Formula & Case & Method & Remark & ²⁹Si HFC A$_{xx}$ (principal value of smallest magnitude) [MHz] & ²⁹Si A-tensor principal component of second-largest magnitude [MHz] & ²⁹Si A-tensor eigenvalue of greatest magnitude [MHz] \\
\hline
silicon & substitutional boron atom next to a cobalt interstitial, charge 0, spin 1, about C3v symmetry, nucleus: Si with 1 B at 2.09 Å and 3 Si at 2.39 Å, 4.26 Å from the atom with the most spin & DFT-HSE06 & the isotropic part lacks core polarization & 3.86 & 4.42 & 4.42 \\